Calculated properties

Crystal  Space group  System  Theory  Remark  E_f [eV]
Sn4As3S  Cmmm  neutral B at an interstitial site, 32-atom simulation cell, with respect to the elemental phases  AM05  doubtful: it includes the strain energy of another functional's geometry  1.48
Hf2ZrTi2S10  P-3m1  neutral F at an interstitial site, 45-atom simulation cell, with respect to the elemental phases  SevenNet-l3i5+D3(BJ) (machine-learned potential)  -  -1.41